Formula	Symmetry	System	Theory	Remark	Result
PtSSe	-	atomically thin sheet, parallel-stacked bilayer, Se on top of Se	GGA-PBE	doubtful	electron affinity 5.36 eV
Fe2Co3Ni3	P-4m2, tetragonal	-	GGA-PBE	-	lattice parameter along the a axis 3.562 angstrom; c 6.972 angstrom; theoretical density 8.720 g/cc; avg. NN distance r_NN 2.484 angstrom; mean Fe–neighbor distance (12 nearest neighbors) 2.501 angstrom
ordered SrZr0.5Ti0.5O3	P4/mmm, tetragonal	superlattice with 2/2 periodicity	GGA-PBE	doubtful	hole effective mass (harmonic mean over directions) 1.414 m₀
GeSb2Se4	-	atomically thin sheet	DFT-LDA	doubtful	electron affinity 5.68 eV
Pb2CSn	P63mc, hexagonal	-	GGA-PBE	-	mean atomic volume 26.5 Å³/atom
Al2AsPS4Se4	P-4, tetragonal	superlattice with 2/2 periodicity	PBE+rVV10L	-	calculated band gap E_g 1.27 eV
Pt3Se4Te2	-	sheet, two layers, parallel, Se over Pt	PBE+D3(BJ)	doubtful	work function 5.15 eV
indium monoselenide (InSe)	-	atomically thin sheet, bilayer, 180° twist, Se on top of Se	r²SCAN	-	electron affinity 4.41 eV